Computed values

Mo (space group Im-3m), cleavage through a sheet of V on Mo sites in the (100) plane, 2.52 V per nm² or 1 per 4 primitive cells of the plane, neutral cell, cut between atomic planes 1.58 Å apart by DFT-r2SCAN (remark: not checked against measurements; r2SCAN probably overstates the clean faces' magnetism) => change in the work of rigid separation from the pure host value, per vanadium atom -0.44 eV, critical cleavage stress σc for rigid separation 43.2 GPa, relative change in peak traction with respect to the pure crystal 0.8 %